Simulation summary

compound & functional & energy of the broken-symmetry quartet relative to the sextet [kJ/mol] \\
\hline
gaseous WBr & ωB97M-V//PBE0-D3(BJ) & 61.4 \\